Calculated properties

DFT-r2SCAN predicts that VMg3Se4 in No. 215 has an energy of formation of -1.07 eV per atom.

N12 gives HfTi2GeO8 in P2/m an energy of formation of -2.76 eV per atom.

BEEF-vdW predicts that TiPt2S2Se4 in Cm has an energy of formation of -0.61 eV per atom.

DFT-r2SCAN gives CaZrO3 in R-3c an energy of formation of -3.56 eV per atom. Experimentally, CaZrO3 (Pnma) has a formation enthalpy of -1766.9 kJ/mol (298 K).

optB88-vdW gives BiIn3Te6 in No. 160 (remark: doubtful: it includes the strain energy of another functional's geometry) an energy of formation of -0.23 eV per atom.

PET-OMat-S (machine-learned potential) gives CoCu2Sn2 in No. 187 an energy of formation of -0.06 eV per atom.

DFT-PBEsol predicts that K2GaAlO4 in No. 82 has an energy of formation of -2.24 eV per atom.

DFT-PBEsol gives Ca3MgPSbI2 in No. 6 an energy of formation of -1.27 eV per atom.

DFT-HSE06 predicts that TiPtAg in No. 107 has an energy of formation of -0.59 eV per atom.

DFT-HSE06 gives AuCu3In2 in No. 38 an energy of formation of -0.08 eV per atom.

MACE-MPA-0 (machine-learned potential) gives Hf2As3S in No. 99 an energy of formation of -0.88 eV per atom.

WC predicts that ScHfS in No. 129 (remark: doubtful: it includes the strain energy of another functional's geometry) has an energy of formation of -1.29 eV per atom.